## BaSrFeBiO6 (space group F-43m), +1% axial strain in the [110] direction
GGA-PBEsol results
remark: not the ground state
magnetic moment per atom: 0.30 μB per atom